Calculated properties

Calculations on Y3N2 (space group C2/m, #12) with DFT (r2SCAN) yield a cell length a of 6.050 Å, a lattice parameter b of 3.494 Å, a cell parameter along the c axis of 8.714 Å, a density of 5.315 g/cm3, an avg. NN distance rNN of 2.395 Å and an Y–neighbour distance averaged over the 3 closest atoms of 2.411 Å. With DFT (r2SCAN), we obtain for NbRuAs (space group F-43m) (on the lattice of NbRuSb) (remark: without LO-TO splitting) a top zone-centre optical mode of 190 1/cm. With HSE12s, we obtain for HfSnTe3S (space group P-1, #2) a calculated bandgap of 0.00 eV. Calculations on SnPbGe3Si3 (space group Pm, #6) with DFT (LDA) (remark: without LO-TO splitting) yield a top zone-centre optical mode of 368 1/cm.